Computed values

| Compound | Space group | System | Theory | Result |
|---|---|---|---|---|
| MgLaNiAl | Cmc21 | - | PBEsol+DMFT | largest persistent d-electron local moment in the paramagnet 0.031 Bohr magnetons; largest equal-time local magnetic moment of any d shell 0.954 Bohr magnetons; effective mass enhancement 1.055 |
| NiS6Ta3 | #182 | - | PBEsol+DMFT | largest persistent d-electron local moment in the paramagnet 0.592 Bohr magnetons; largest equal-time local magnetic moment of any d shell 1.101 Bohr magnetons |
| stannite-type Cu2HgSnTe4 | - | Pd replacing Cu, substituted fraction x = 1/8 | PBEsol+DMFT | largest persistent d-electron local moment in the paramagnet 0.016 Bohr magnetons; largest equal-time local magnetic moment of any d shell 0.467 Bohr magnetons |
| CaCu3O12Sn4 | #204 | neutral vacant Sn site, 40-atom supercell | PBEsol+DMFT | largest persistent d-electron local moment in the paramagnet 0.415 Bohr magnetons; largest equal-time local magnetic moment of any d shell 0.858 Bohr magnetons |